Calculated properties

Q: What does r2SCAN+rVV10 give for the etch step (*O)2SiF(OH) + HF(g) + H2O(g) → (*O)2SiF2 + H2O(g) + H2O(g) (HF replacing OH, with H2O as the proton's relay) on a-SiO₂ surface, OH coverage 4.1 nm⁻² (initial bond lengths at one Si site: Si–F 1.59 Å, Si–O 1.59, 1.61, 1.63 Å, cell area 1.45 nm²) (remark: one patch of a glass that a learned potential made; one site of one small amorphous model; the reference surface relaxed to a lower form; the saddle covers only part of the step; the surface is metastable, as it has a lower form)?
A: The zero-point correction to the activation barrier (from the adsorbed state) is -0.02 eV and the zero-point correction to the transition-state energy (relative to the separated reactants) is 0.18 eV.